- CsFeF4 (Pbcm): LDA+U (remark: not the ground state) largest on-site spin moment 4.335 Bohr magnetons
- Ba3SrNb2O9 (P-3m1), substitutional H on the O site (6-fold site), 1 out of 18: mBEEF largest on-site spin moment 0.200 Bohr magnetons
- BaRh6Si4 (P-6m2), Ga substituting for Si (9-fold site), 1 in 12: optB88-vdW density of states within about 0.4 eV of the Fermi energy 0.419 states/eV per atom
- CdZn4O5 (I-4), (100) surface, 7.3 Å film: optPBE-vdW electron affinity (EA) 5.23 eV